DFT results

monoclinic hafnium oxide (P21/c), carbon–niobium defect pair (CO–NbHf), charge -2, spin 1/2, on the O site with 4 Hf at a mean 2.20 Å, about C1 symmetry, nucleus: Hf with 6 O at 2.08 to 2.29 Å and 1 C at 2.17 Å, 3.88 Å from the atom with the most spin by HSE06 (remark: hardly checked against measurements for such a metal; the isotropic part lacks core polarization) -> principal ¹⁷⁷Hf hyperfine value (smallest in size) 8.64 MHz, principal ¹⁷⁷Hf hyperfine value (middle in size) 9.07 MHz, principal ¹⁷⁷Hf hyperfine value (largest in size) 10.8 MHz
amorphous SiO2 with 4.1 Si-CH3 per nm², etch step (*O)2Si(CH3)2 + HF(g) + H2O(g) → (*O)2SiF(CH3) + CH4(g) + H2O(g) (HF replacing CH3, with H2O as the proton's relay), at the Si that starts bonded to O at 1.64, O at 1.65, C at 1.84 and C at 1.85 Å, whose 1.85 Å bond breaks, 1.45 nm² cell by rev-vdW-DF2//r2SCAN+rVV10 (remark: not checked against measurements; one patch of a glass that a learned potential made; one site of one small amorphous model) -> co-adsorption energy of both molecules before reaction (negative if bound) -1.07 eV